Calculated properties

MACE-MPA-0 (machine-learned potential) gives NaZr2SbTe2 (R-3m) a C44 of 23.33 GPa, a Poisson's ratio (Hill) of 0.303, a polycrystalline P-wave velocity of 3.364 km s⁻¹, a polycrystalline shear wave velocity of 1.787 km s⁻¹ and a Debye temperature (elastic) of 196.8 K. MACE-MPA-0 (machine-learned potential) gives Ti5Cu (P4/mmm) a C44 of 71.28 GPa, a Poisson's ratio (Hill) of 0.391, a polycrystalline P-wave velocity of 5.707 km s⁻¹, a polycrystalline shear wave velocity of 2.411 km s⁻¹ and a Debye temperature (elastic) of 319.7 K. PBEsol gives Mg3Hg3S4Te2 (P3m1) a C44 of 11.02 GPa, a Poisson's ratio (Hill) of 0.369, a polycrystalline P-wave velocity of 3.548 km s⁻¹, a polycrystalline shear wave velocity of 1.614 km s⁻¹ and a Debye temperature (elastic) of 180.2 K. PBEsol gives Cd4SSeTe2 (P3m1) a C44 of 12.31 GPa, a Poisson's ratio (Hill) of 0.361, a polycrystalline P-wave velocity of 3.425 km s⁻¹, a polycrystalline shear wave velocity of 1.595 km s⁻¹ and a Debye temperature (elastic) of 171.9 K. PBEsol predicts that ZrGeTe (P4/nmm) has a C44 of 79.30 GPa, a Poisson's ratio (Hill) of 0.236, a polycrystalline P-wave velocity of 4.928 km s⁻¹, a polycrystalline shear wave velocity of 2.897 km s⁻¹ and a Debye temperature (elastic) of 346.1 K. SevenNet-l3i5 (machine-learned potential) predicts that Y3Mg2Al (P4/mmm) has a C44 of 30.45 GPa, a Poisson's ratio (Hill) of 0.344, a polycrystalline P-wave velocity of 4.420 km s⁻¹, a polycrystalline shear wave velocity of 2.154 km s⁻¹ and a Debye temperature (elastic) of 242.8 K. SevenNet-0 (machine-learned potential) gives ScInSSe (R3m) a C44 of 7.31 GPa, a Poisson's ratio (Hill) of 0.323, a polycrystalline P-wave velocity of 3.241 km s⁻¹, a polycrystalline shear wave velocity of 1.657 km s⁻¹ and a Debye temperature (elastic) of 189.5 K. PBEsol predicts that MgHfPtPd (F-43m) has a C44 of 68.99 GPa, an orientationally averaged unscreened plasma frequency of 5.708 eV, a bulk resistivity × MFP, directional mean of 9.696 10⁻¹⁶ Ω m², a Poisson's ratio (Hill) of 0.372, a polycrystalline P-wave velocity of 4.152 km s⁻¹ and a polycrystalline shear wave velocity of 1.876 km s⁻¹. PBEsol gives MgMo2Se4 (Fd-3m) (remark: not the ground state) a C44 of 21.19 GPa, a maximum local spin moment of 2.087 μ_B, a Poisson's ratio (Hill) of 0.374, a polycrystalline P-wave velocity of 3.912 km s⁻¹, a polycrystalline shear wave velocity of 1.754 km s⁻¹ and a Debye temperature (elastic) of 207.5 K. PBEsol predicts that PbHfO3 (R3c) has a C44 of 61.80 GPa, a Poisson's ratio (Hill) of 0.280, a polycrystalline P-wave velocity of 4.535 km s⁻¹, a polycrystalline shear wave velocity of 2.507 km s⁻¹ and a Debye temperature (elastic) of 346.3 K. SevenNet-l3i5+D3(BJ) (machine-learned potential) predicts that In7P5As2 (R3m) has a C44 of 28.26 GPa, a Poisson's ratio (Hill) of 0.289, a HV (empirical estimate) of 4.784 GPa, a polycrystalline P-wave velocity of 4.634 km s⁻¹, a polycrystalline shear wave velocity of 2.523 km s⁻¹ and a Debye temperature (elastic) of 281.3 K. PET-OMat-S (machine-learned potential) predicts that Ga2Al5P4Sb3 (R3m) has a C44 of 29.86 GPa, a Poisson's ratio (Hill) of 0.266, a HV (empirical estimate) of 5.096 GPa, a polycrystalline P-wave velocity of 5.356 km s⁻¹, a polycrystalline shear wave velocity of 3.026 km s⁻¹ and a Debye temperature (elastic) of 344.7 K. LDA gives Ta2NbPt (Fm-3m) a C44 of 108.4 GPa, a Poisson's ratio (Hill) of 0.335, a polycrystalline P-wave velocity of 4.741 km s⁻¹, a polycrystalline shear wave velocity of 2.361 km s⁻¹ and a Debye temperature (elastic) of 309.7 K. PET-OMAD-S (machine-learned potential) predicts that Al5N2As2Sb (R3m) has a C44 of 29.71 GPa, a Poisson's ratio (Hill) of 0.345, a polycrystalline P-wave velocity of 5.377 km s⁻¹, a polycrystalline shear wave velocity of 2.615 km s⁻¹ and a Debye temperature (elastic) of 332.6 K. MACE-MPA-0 (machine-learned potential) predicts that YAl3O6 (R-3) has a C44 of 66.61 GPa, a largest normal-mode wavenumber at the simulation cell's Brillouin-zone center of 689.5 cm⁻¹, a Poisson's ratio (Hill) of 0.260, a polycrystalline P-wave velocity of 8.655 km s⁻¹, a polycrystalline shear wave velocity of 4.932 km s⁻¹ and a Debye temperature (elastic) of 739.4 K. PET-OMat-S (machine-learned potential) gives K2Na2STe (P4mm) a C44 of 10.26 GPa, a Poisson's ratio (Hill) of 0.263, a polycrystalline P-wave velocity of 3.637 km s⁻¹, a polycrystalline shear wave velocity of 2.062 km s⁻¹ and a Debye temperature (elastic) of 216.9 K. MACE-MPA-0 (machine-learned potential) gives PtCdAg2 (P4mm) a C44 of 46.54 GPa, a Poisson's ratio (Hill) of 0.344, a polycrystalline P-wave velocity of 3.425 km s⁻¹, a polycrystalline shear wave velocity of 1.670 km s⁻¹ and a Debye temperature (elastic) of 213.6 K. MACE-MPA-0 (machine-learned potential) gives SrMo2Si2C (P4/mmm) a C44 of 61.57 GPa, a Poisson's ratio (Hill) of 0.283, a polycrystalline P-wave velocity of 6.320 km s⁻¹, a polycrystalline shear wave velocity of 3.478 km s⁻¹ and a Debye temperature (elastic) of 450.7 K. PET-MAD-S 1.6 (machine-learned potential) gives La2Rh (R-3m) a C44 of 19.26 GPa, a Poisson's ratio (Hill) of 0.326, a polycrystalline P-wave velocity of 2.932 km s⁻¹, a polycrystalline shear wave velocity of 1.491 km s⁻¹ and a Debye temperature (elastic) of 157.7 K. PBEsol gives In3Ga2Al2Sb7 (I-4m2) a C44 of 31.60 GPa, a Poisson's ratio (Hill) of 0.278, a HV (empirical estimate) of 3.748 GPa, a polycrystalline P-wave velocity of 3.908 km s⁻¹, a polycrystalline shear wave velocity of 2.169 km s⁻¹ and a Debye temperature (elastic) of 228.3 K. PET-OMAD-S (machine-learned potential) gives Al4PAs3 (R3m) a C44 of 32.24 GPa, a Poisson's ratio (Hill) of 0.278, a HV (empirical estimate) of 5.577 GPa, a polycrystalline P-wave velocity of 5.952 km s⁻¹, a polycrystalline shear wave velocity of 3.300 km s⁻¹ and a Debye temperature (elastic) of 389.1 K. PBEsol predicts that ZnPtSn (F-43m) has a C44 of 28.64 GPa, an orientationally averaged unscreened plasma frequency of 7.951 eV, a bulk resistivity × MFP, directional mean of 8.736 10⁻¹⁶ Ω m², a Poisson's ratio (Hill) of 0.409, a polycrystalline P-wave velocity of 3.754 km s⁻¹ and a polycrystalline shear wave velocity of 1.475 km s⁻¹. vdW-DF3-opt1 predicts that BaSrAs2 (P-6m2) has a C44 of 25.92 GPa, a Poisson's ratio (Hill) of 0.270, a polycrystalline P-wave velocity of 3.831 km s⁻¹, a polycrystalline shear wave velocity of 2.152 km s⁻¹ and a Debye temperature (elastic) of 222.7 K. MACE-MPA-0 (machine-learned potential) gives MgLaRhSi2 (I-4m2) a C44 of 70.55 GPa, a Poisson's ratio (Hill) of 0.276, a polycrystalline P-wave velocity of 5.619 km s⁻¹, a polycrystalline shear wave velocity of 3.123 km s⁻¹ and a Debye temperature (elastic) of 388.3 K. PET-OMAD-S (machine-learned potential) predicts that Ir3Si2Al (P4/mmm) has a C44 of 71.25 GPa, a Poisson's ratio (Hill) of 0.341, a polycrystalline P-wave velocity of 5.088 km s⁻¹, a polycrystalline shear wave velocity of 2.499 km s⁻¹ and a Debye temperature (elastic) of 353.0 K. PET-OMat-S (machine-learned potential) gives CsMg2Cd2As3 (P4mm) a C44 of 8.83 GPa, a Poisson's ratio (Hill) of 0.255, a polycrystalline P-wave velocity of 3.147 km s⁻¹, a polycrystalline shear wave velocity of 1.805 km s⁻¹ and a Debye temperature (elastic) of 195.9 K. PBEsol gives Ga5AlAs4Bi2 (P3m1) a C44 of 23.23 GPa, a Poisson's ratio (Hill) of 0.296, a polycrystalline P-wave velocity of 3.949 km s⁻¹, a polycrystalline shear wave velocity of 2.126 km s⁻¹ and a Debye temperature (elastic) of 240.1 K. PET-OMAD-S+D3(BJ) (machine-learned potential) predicts that BeCdHg2Te4 (P-42m) has a C44 of 20.99 GPa, a Poisson's ratio (Hill) of 0.363, a polycrystalline P-wave velocity of 3.109 km s⁻¹, a polycrystalline shear wave velocity of 1.442 km s⁻¹ and a Debye temperature (elastic) of 156.1 K. PET-OMAD-S (machine-learned potential) gives La2O2Te (I4/mmm) a C44 of 16.00 GPa, a Poisson's ratio (Hill) of 0.281, a polycrystalline P-wave velocity of 4.044 km s⁻¹, a polycrystalline shear wave velocity of 2.231 km s⁻¹ and a Debye temperature (elastic) of 267.3 K. MACE-MPA-0 (machine-learned potential) predicts that MgPt6Ga (P4/mmm) has a C44 of 91.36 GPa, a Poisson's ratio (Hill) of 0.346, a polycrystalline P-wave velocity of 4.022 km s⁻¹, a polycrystalline shear wave velocity of 1.953 km s⁻¹ and a Debye temperature (elastic) of 262.5 K. MACE-MPA-0 (machine-learned potential) gives Ba2ZrSnO6 (P4/mmm) a C44 of 77.30 GPa, a Poisson's ratio (Hill) of 0.255, a polycrystalline P-wave velocity of 6.251 km s⁻¹, a polycrystalline shear wave velocity of 3.583 km s⁻¹ and a Debye temperature (elastic) of 480.0 K. PET-MAD-S 1.6 (machine-learned potential) gives Pb4CdSnS6 (P-3m1) a C44 of 34.67 GPa, a Poisson's ratio (Hill) of 0.322, a polycrystalline P-wave velocity of 3.625 km s⁻¹, a polycrystalline shear wave velocity of 1.858 km s⁻¹ and a Debye temperature (elastic) of 211.3 K.